DFT results

At the RPBE//r2SCAN+rVV10 level, the etch step (*Si)2(*SiH)SiH + H2O(g) + H2O(g) → (*Si)(*SiH)SiH(OH) + *SiH + H2O(g) (H2O breaking the Si-Si back bond, with a second H2O as the proton's relay) on Si(100)-(2×1):H with one H on each dimer atom (surface unit cell of 1.18 nm²) (remark: r2SCAN+rVV10 missed its lab check on barriers) shows an activation energy from the adsorbed state of 1.72 eV, an energy of the TS referenced to the separated reactants of 1.85 eV, a reverse barrier height referenced to the adsorbed products of 1.39 eV and a largest cumulative energy rise from any state to a later one on the reaction and desorption pathway of 1.85 eV.
At the rev-vdW-DF2//r2SCAN+rVV10 level, the reaction NH2* + H* → NH3(g) (recombinative desorption) at an adatom and the nearest rest atom (N-H and Ga-NH2) on N-adatom-decorated GaN(0001)-(2×2) covered with H apart from the reacting site (surface cell area 1.05 nm²) (remark: r2SCAN+rVV10 missed its lab check on barriers) shows an activation energy E$_a$ of 1.70 eV, an E$_b$,rev referenced to the adsorbed products of 0.20 eV and a max(E$_j$ − E$_i$) over all states i and later states j of the reaction path, including the desorbed state of 2.92 eV.
According to r2SCAN+rVV10, the reaction SiCl4 → SiCl3* + Cl* (dissociative adsorption) on bare Mo(110) surface (surface cell area 1.12 nm²) (remark: this method missed its lab check on barriers) has an activation energy from the adsorbed state of 0.06 eV, an apparent barrier referenced to separated reactants of -0.71 eV and an energetic span δE, max(E$_j$ − E$_i$) with state j after state i of 0.06 eV.
At the rev-vdW-DF2//r2SCAN+rVV10 level, the reaction AlMe2(OiPr) → AlMe2* + OiPr* (AlMe2(OiPr) = isopropoxodimethylaluminium) on clean TiN (100) facet (1.16 nm² surface unit cell) (remark: r2SCAN+rVV10 missed its lab check on barriers) shows an activation barrier from the adsorbed state of 1.98 eV and a transition-state energy referenced to the reactants at infinite separation of -0.46 eV.
At the r2SCAN+rVV10 level, the ligand transfer Cl* + Zn(C2H5)2 → C2H5* + ZnCl(C2H5), which hands C2H5 to a top Ni atom (originally bonded to 5 Cl) on NiCl2(10-14) (1.44 nm² cell) (remark: this method missed its lab check on barriers; a lower path may exist; a spin crossing wasn't calculated; its electronic state is in doubt; the saddle may be that of another motion) shows an activation energy from the adsorbed state of 1.34 eV, an energy of the TS referenced to the separated reactants of 0.41 eV, a reverse barrier from an intermediate of 0.74 eV and a largest cumulative energy rise from any state to a later one on the reaction and desorption pathway of 1.65 eV.
According to r2SCAN+rVV10, the reaction N-H* + RuO4 → N-RuO3(OH)* on amorphous Si$_2$N$_2$O (1.7 NH$_2$/nm², 3.4 OH/nm², 3.4 NH/nm²) (1.18 nm² surface unit cell) (remark: this method missed its lab check on barriers; an electron probably moves on adsorption; its edge-sharing tetrahedra may be unusually reactive; one patch of a glass that a learned potential made; the slab has a lower form) has an activation barrier from the adsorbed state of 1.36 eV.
At the optB88-vdW//r2SCAN+rVV10 level, the reaction PhSH → S* + C6H5* + H* (in which further bonds part too; PhSH = benzenethiol) on pristine W(110) (1.13 nm² surface unit cell) (remark: r2SCAN+rVV10 missed its lab check on barriers; a lower path may exist) shows an activation barrier from the adsorbed state of 0.33 eV and a transition-state energy referenced to the reactants at infinite separation of -2.60 eV.
At the r2SCAN on r2SCAN+rVV10 geometries level, the reaction Si-Si + NH3 → Si-NH2 + H-Si of one molecule with one Si-Si bond in hydrogenated amorphous silicon carbide (a-SiC:H, 42 at.% H, Si$_{40}$C$_{44}$H$_{60}$ cell) (for the bond that gave the lowest TS in the search) (remark: barely checked against measurements; the glass is a bond-switching model; probably about 0.2 eV too low, to judge by coupled cluster on molecules) shows an E$_{act}$ with respect to the molecule's most favorable state next to the bond of 1.47 eV.
According to PBE0-D3(BJ) on r2SCAN+rVV10 geometries, the reaction S-S + HF → S-F + H-S of one molecule with one S-S bond in GeS$_2$ (amorphous) (for the bond that gave the lowest TS in the search) (remark: barely checked against measurements; a learned potential made the glass; probably about 0.2 eV too low, to judge by coupled cluster on molecules) has an E$_{act}$ with respect to the molecule's most favorable state next to the bond of 2.40 eV.
At the optB88-vdW//r2SCAN+rVV10 level, the reaction PhSH → SPh* + H* (by S-H scission; PhSH = benzenethiol) on a-Al$_2$O$_3$ with a surface OH coverage of 7.2 per nm² (1.11 nm² surface unit cell) (remark: r2SCAN+rVV10 missed its lab check on barriers; one patch of a glass that a learned potential made; the slab has a lower form) shows an activation barrier from the adsorbed state of 0.78 eV and a transition-state energy referenced to the reactants at infinite separation of -0.41 eV.
According to HSE06-D3(BJ)//r2SCAN+rVV10, the reaction PH3(g) + CH3* → PH2* + CH4(g) (exchange with a surface group; the molecule's H atom bonds to the surface group's C atom, and the rest of the molecule stays on the surface) at a surface Ga atom on otherwise clean GaAs(001)-c(4×4)α (a neighbouring As bears H, the dimer is the middle one of its block, 1.28 nm² cell) (remark: not checked against measurements) has an activation energy from the adsorbed state of 1.55 eV, an apparent barrier referenced to separated reactants of 0.76 eV and an E$_b$,rev referenced to the adsorbed products of 0.86 eV.
At the RPBE//r2SCAN+rVV10 level, the reaction O-H* + SiPh(OMe)3 → O-SiPh(OMe)2* + MeOH (first ligand exchange) on amorphous SiO2 with 4.1 OH per nm² (1.45 nm² cell) (remark: r2SCAN+rVV10 missed its lab check on barriers; one patch of a glass that a learned potential made) shows an activation energy from the adsorbed state of 1.69 eV, an apparent barrier referenced to separated reactants of 1.93 eV, an E$_b$,rev referenced to the adsorbed products of 1.64 eV and a max(E$_j$ − E$_i$) over all states i and later states j of the reaction path, including the desorbed state of 1.93 eV.
According to r2SCAN+rVV10, the reaction Hthd → thd* + H* (by O-H scission, opening one of the surface's Si-N bonds; Hthd = 2,2,6,6-tetramethyl-3,5-heptanedione (enol)) on a-Si$_3$N$_4$ with 4.3 NH$_2$/nm² and 4.3 NH/nm² (2.33 nm² surface unit cell) (remark: this method missed its lab check on barriers; its edge-sharing tetrahedra may be unusually reactive; one patch of a glass that a learned potential made; the slab has a lower form) has an activation barrier from the adsorbed state of 0.50 eV and a transition-state energy referenced to the reactants at infinite separation of -0.36 eV.
At the r2SCAN+rVV10 level, the reaction Hf-O + NH3 → Hf-NH2 + H-O of one molecule with one Hf-O bond in amorphous HfO2 (at one 2.2 Å bond picked as typical, with the attacked Hf bonded to 6 O, and the leaving O to 4 Hf at angles of 99°, 102° and 105° to the bond) (remark: barely checked against measurements; a learned potential made the glass; other bonds change too; probably about 0.2 eV too low, to judge by coupled cluster on molecules; the search is unsure in glasses with a metal; includes the molecule's move from another atom, where it may react more easily; the attacked bond doesn't fully break) shows an E$_{act}$ with respect to the molecule's most favorable state next to the bond of 3.06 eV.
According to r2SCAN+rVV10, the ligand transfer O* + BBr3 → O-BBr2* + Br*, which hands Br to a top Zn atom (originally bonded to 3 O) on bare wurtzite ZnO(10-10) (1.34 nm² cell) (remark: not checked against measurements; no saddle was found) has an energy barrier from the start of the reaction path of 0.00 eV.
At the HSE06-D3(BJ)//r2SCAN+rVV10 level, the etch step (*Si)2(*SiH)GeH + HCl(g) → (*Si)(*SiH)GeHCl + *SiH (HCl breaking the Ge-Si back bond) on Si$_{0.5}$Ge$_{0.5}$(100)-(2×1) with one H per dimer atom (four-coordinate germanium site, initial bond distances 1.54 Å to hydrogen and 2.40, 2.41 and 2.44 Å to silicon, 1.22 nm² cell) (remark: r2SCAN+rVV10 missed its lab check on barriers; a lower path may exist; one random arrangement of the alloy; other bonds change too) shows an activation energy from the adsorbed state of 1.95 eV, an energy of the TS referenced to the separated reactants of 1.71 eV, a reverse barrier from an intermediate of 0.50 eV and a highest overall barrier between any state and a later state on the energy profile of 1.95 eV.
At the rev-vdW-DF2//r2SCAN+rVV10 level, the reaction Ru(chd)(CO)3 → Ru(CO)3* + chd* (with further changes of bonds; Ru(chd)(CO)3 = tricarbonyl(1,3-cyclohexadiene)ruthenium) on bare (001) face of TiSi$_2$ in the C54 structure (Strukturbericht notation) (1.57 nm² surface unit cell) (remark: r2SCAN+rVV10 missed its lab check on barriers; a lower path may exist; includes a rearrangement of the surface; other bonds change too; the adsorbed molecule has a nearly broken bond; the slab has a lower form) shows an activation barrier from the adsorbed state of 0.72 eV.
At the optB88-vdW//r2SCAN+rVV10 level, the reaction O-H* + Hf(NMe2)4 → O-Hf(NMe2)3* + HNMe2 (Hf(NMe2)4 = tetrakis(dimethylamido)hafnium) on hydroxylated monoclinic ZrO$_2$($\bar{1}$11) facet bearing 4.5 bridging OH groups per square nanometer (1.33 nm² surface unit cell) (remark: r2SCAN+rVV10 missed its lab check on barriers; includes a rearrangement of the surface) shows an activation barrier from the adsorbed state of 0.52 eV.
According to HSE06-D3(BJ)//r2SCAN+rVV10, the reaction H* + H* → H2(g) (recombinative desorption) at the two atoms of one dimer (Si-H and Sn-H) on otherwise clean Si(001)-2×1 (2.36 nm² cell) (remark: r2SCAN+rVV10 missed its lab check on barriers; the surface rearranged as it relaxed) has an activation energy E$_a$ of 1.59 eV and an E$_b$,rev referenced to the adsorbed products of 0.46 eV.
According to rev-vdW-DF2//r2SCAN+rVV10, the ligand transfer F* + SiCl4 → Cl* + SiFCl3, which hands Cl to a top Al atom (originally bonded to 6 F; already with 2 Cl in place of as many F) on α-AlF3(01-12) at its sixfold site (1.92 nm² cell) (remark: r2SCAN+rVV10 missed its lab check on barriers; the products lie above the transition state; the saddle covers only part of the step) has an activation energy from the adsorbed state of 0.77 eV and an energy of the TS referenced to the separated reactants of 0.27 eV.
According to HSE06-D3(BJ)//r2SCAN+rVV10, the reaction Si (adatom) + Al (top layer) → Si (top layer) + Al (adatom) (an adatom's exchange into the top layer) on clean AlAs (110) (surface cell area 1.36 nm²) (remark: not checked against measurements; a structure isn't fully relaxed) has an activation energy E$_a$ of 1.41 eV and a reverse reaction barrier of 1.41 eV.
At the r2SCAN+rVV10 level, the reaction Ru(tmm)(CO)3 → Ru(tmm)(CO)2* + CO (Ru(tmm)(CO)3 = tricarbonyl(trimethylenemethane)ruthenium) on disordered RuO2 layer on Ru(0001), with 3.8 OH per nm² (a model of ruthenium's native oxide) (1.57 nm² cell) (remark: this method missed its lab check on barriers; includes a change of the surface's moments; one patch of a glass that a learned potential made; other bonds change too; the adsorbed molecule has a nearly broken bond) shows an activation barrier from the adsorbed state of 1.46 eV.
According to HSE06-D3(BJ)//r2SCAN+rVV10, the reaction Mo(MeCp)(CO)2(NO) → C8H6MoNO3* + H* (by C-H scission; Mo(MeCp)(CO)2(NO) = dicarbonyl(methylcyclopentadienyl)(nitrosyl)molybdenum) on model native oxide of Cu: Cu$_2$O(100), bridging OH coverage 5.6 per nm² (1.43 nm² surface unit cell) (remark: r2SCAN+rVV10 missed its lab check on barriers; a lower path may exist) has an activation barrier from the adsorbed state of 1.92 eV and a transition-state energy referenced to the reactants at infinite separation of 0.89 eV.
According to r2SCAN+rVV10, the reaction O-GaMe2* + H2O → O-GaMe(OH)* + CH4 (co-reactant's ligand exchange; following O-H* + GaMe3 → O-GaMe2* + CH4; the grafted Ga is bonded to one O and one OH of the surface) on hydroxylated cubic bixbyite In$_2$O$_3$(111) with 3.4 bridging OH groups per nm² (surface cell area 1.78 nm²) (remark: this method missed its lab check on barriers; the barrier may be largely the molecule's release from another site) has an activation energy from the adsorbed state of 1.40 eV, an apparent barrier referenced to separated reactants of 0.25 eV, a reverse barrier from an intermediate of 1.07 eV and a max(E$_j$ − E$_i$) over all states i and later states j of the reaction path, including the desorbed state of 1.40 eV.